First-principles data

At the DFT (PBEsol) level, a neutral vacancy on the chlorine sublattice (site 3 of 3) in KNa4Cl5 in Immm, #71 (30-atom cell) shows a calculated largest E_g near the Fermi energy of 3.777 eV and a calculated energy gap between occupied and unoccupied states of 0.177 eV.
At the r2SCAN meta-GGA level, a (001) slab of PdSi (palladium monosilicide) in P4/nmm, #129 (5.0 Å film) (remark: doubtful: it includes the strain energy of another functional's geometry) shows a surface energy per unit area of 1.09 J/m^2.
At the SevenNet-0 (machine-learned potential) level, In2GaAl3P3N3 in Cm shows a V/N of 17.1 A^3/atom.
At the DFT (PBE) level, W3Ge2Si4 in C2/m, #12 (remark: doubtful: it includes the strain energy of another functional's geometry) shows a ΔE_f of -0.15 eV atom⁻¹.